{"compound": "rearranged form of bare monoclinic HfO2(001), then modified (O replaced by S: 11.4 per nm²)", "system": "recoil ejection of Hf from the surface, kick along the outward normal to the Hf atom, which has 2 Hf-O and 5 Hf-S bonds to the surface and lies 1.36 Å below the highest atom, 1.06 nm² cell at 0 K", "method": "r2SCAN", "mean length of its Hf-O bonds to the surface (before the kick) [Å]": 2.12, "mean length of its Hf-S bonds to the surface (before the kick) [Å]": 2.62, "Bader charge of the kicked Hf (before the kick) [e]": 2.30, "mean Bader charge of the O bonded to it (before the kick) [e]": -1.30, "mean Bader charge of the S bonded to it (before the kick) [e]": -1.10}